(001) AlYCaO4 surface (space group I4mm)
functional: r2SCAN meta-GGA
remark: may be polar
surface energy: 1.59 J/m²